Task: estimate the r²SCAN with HSE06 band edges result for a Mg_Cu center in barium copper sulfide (BaCu4S3) in Cmcm (site 8f at 0 0.5 0.13, in the growth that favours it most) (remark: The perfect crystal gains by a distortion that a defect or a carrier set off in another calculation, so it is probably unstable at 0 K, and these numbers are for the undistorted form).
Answer: defect formation energy at mid-gap 0.71 eV

Task: estimate the r²SCAN with HSE06 band edges result for Al on Zn's site in ZnO in F-43m (in the growth that favours it most) (remark: further charges may be stable).
Answer: defect formation energy at mid-gap -1.03 eV

Q: What does r²SCAN with HSE06 band edges give for a F_S center in stannite CuZn2InS4 (in the growth that favours it most) (remark: further charges may be stable)?
A: The defect formation energy at mid-gap is 1.28 eV.

Task: estimate the r²SCAN with HSE06 band edges result for an Al_Zn center in mercury zinc sulfide (HgZn2S3) in Fdd2 (site 8a at 0 0 1.0, in the growth that favours it most).
Answer: defect formation energy at mid-gap -0.22 eV